First-principles data

Formula  Symmetry  Theory  Result
tetragonal Ba2CoAgN  P4/mmm, tetragonal  PET-OMat-S (machine-learned potential)  atomic volume 24.5 Å³/atom
hexagonal WRh3  P63/mmc, hexagonal  RPA@r²SCAN  formation enthalpy -0.29 eV per atom